Calculated properties

1. Sc6InP2Se3 (C2/m): r²SCAN states at the Fermi level 0.35 per eV per atom
2. BiMnS2Br (C2/m): r²SCAN gap slope with pressure -3.8 meV/GPa, theoretical gap slope with log volume 0.15 eV, theoretical least direct gap slope with log volume -0.57 eV, log moment slope with log volume 0.12, hydrostatic bulk modulus 40.5 GPa
3. EuYbHg2Bi4 (I4mm): r2SCAN+rVV10 field gradient Vzz (Eu) 2.22 ×10²¹ V/m², field gradient's asymmetry (Eu) 0.04, quadrupole coupling size (Eu) 48.6 MHz, highest NQR line (Eu) 14.6 MHz
4. C6H7AgN2O2S (P2_1/c): r2SCAN+rVV10 field gradient Vzz (Ag) -21.2 ×10²¹ V/m², field gradient's asymmetry (Ag) 0.13, field gradient Vzz (S) 2.21 ×10²¹ V/m², field gradient's asymmetry (S) 0.67, quadrupole coupling size (S) 3.71 MHz, highest NQR line (S) 1.99 MHz
5. ordered Cs0.75Na0.25Ge (Cmcm): r²SCAN energy above hull 0.0 meV/atom, cohesive energy 2.63 eV/atom, density 4.09 g/cm³
6. InSnTe3 (C2/m): HSE theoretical band gap with spin-orbit coupling 0.00 eV
7. HgInS (C2/m): r2SCAN+rVV10 mean Bader basin volume (Hg) 32.7 Å³, mean Bader basin volume (In) 22.5 Å³, mean Bader basin volume (S) 27.8 Å³
8. SrH4P2O6 (P-1): r2SCAN+rVV10 electrons per atom (filled shells, H 1s) 0.7, band centre from the valence band top (filled shells, H 1s) -4.41 eV, electrons per atom (filled shells, P 3p) 1.5, band centre from the valence band top (filled shells, P 3p) -4.90 eV, electrons per atom (filled shells, O 2p) 5.0, band centre from the valence band top (filled shells, O 2p) -2.24 eV
9. Nb3WIr4 (Pmmm): r²SCAN reflectance (450 nm) 59 %, reflectance (550 nm) 56 %, reflectance (633 nm) 52 %, reflectance (650 nm) 51 %
10. Ca2LaCBi (P4/mmm): r2SCAN+rVV10 mean Bader basin volume (Ca) 15.0 Å³, mean Bader basin volume (La) 24.6 Å³, mean Bader basin volume (C) 22.3 Å³, mean Bader basin volume (Bi) 53.5 Å³
11. pharmacolite (CaHAsO4·2H2O): r2SCAN+rVV10 electron effective mass 0.53 m_e
12. FrGa(SO4)2 (P-3): r²SCAN formation energy -1.77 eV/atom
13. Tl2MnGeCl6 (R-3): r2SCAN+U+rVV10 largest spin moment within a sphere 4.44 μB
14. ordered Ba0.5Ca0.5Mg (P4/mmm): r²SCAN quadrupole coupling size (Ca) 1.01 MHz, highest NQR line (Ca) 0.216 MHz, field gradient Vzz (Mg) -0.09 ×10²¹ V/m², field gradient's asymmetry (Mg) 0.00, quadrupole coupling size (Mg) 0.454 MHz, highest NQR line (Mg) 0.136 MHz
15. Ni3Pt3Ga2 (Pmmm): r²SCAN shear modulus 89.6 GPa, Young's modulus 236 GPa, Poisson ratio 0.32, density 14.2 g/cm³, hydrostatic bulk modulus 216 GPa, universal anisotropy index 0.41
16. Co3ZnAl4 (P4/mmm): r²SCAN (remark: metallic, and in good metals electrons carry most of the heat) bulk over shear modulus 1.60, longitudinal sound speed 6.75 km/s, transverse sound speed 3.94 km/s, mean sound speed 4.37 km/s, Debye temperature 565 K, minimum lattice thermal conductivity 1.5 W/(m K)